[r2SCAN+rVV10] amorphous InGaZnO4 with 6.9 OH per nm², Zr atom (in C6H16N2Zr; bonded to 2 N, and to 2 O of the surface) of the adsorbed product of the step O-H* + O-Zr(NEtMe)3* → (O)2Zr(NEtMe)2* + HNEtMe (earlier: Zr(NEtMe)4 binds at O-H and loses NEtMe as HNEtMe), coverage 0.86 per nm² (remark: one small patch, and a learned potential made the glass; the surface is metastable, as it has a lower form; the product may have lower forms): minimum Zr–N bond length = 2.06 Å, maximum Zr–N bond length = 2.09 Å, r(Zr_ads–O_surf) = 1.95 Å, Δz above the uppermost heavy atom of the adsorbate-free surface = 0.9 Å